Computed values

Task: estimate the HSE03 result for a TaCoBaO5(010) slab (space group C2/c, #15) (9.5 Å thick film).
Answer: maximum local spin moment 3.189 Bohr magnetons

Q: What does vdW-DF-cx give for B2 nickel monoaluminide?
A: The density of states within about 0.4 eV of the Fermi energy is 0.444 states/eV per atom.

Q: What does DFT (PBEsol) give for Si2GeSn (space group Pmm2, #25)?
A: The density of states within about 0.4 eV of the Fermi energy is 0.133 states/eV per atom.

Measurements on undoped Mo3Se4 (Chevrel phase, R-3) find a band gap of 0 eV (a metal, no gap).
Task: estimate the hybrid DFT (HSE06) result for a Ta atom occupying a Mo lattice site in Chevrel-phase Mo3Se4 (1 of 12 replaced).
Answer: calculated largest E_g near the Fermi energy 0.234 eV and calculated E_LUMO − E_HOMO 0.000 eV